{"compound": "diamond cubic Si", "system": "defect pair of Au on a lattice site and an interstitial Cr atom, charge +1, spin 1, about C3v symmetry, nucleus: Si with 4 Si at 2.36 Å, 6.1 Å from the atom with the most spin, mean of 6 alike", "method": "DD-PBE0 on HSE06 geometries", "remark": "may be spin-contaminated", "local spin population from Voronoi analysis [electrons]": -0.022}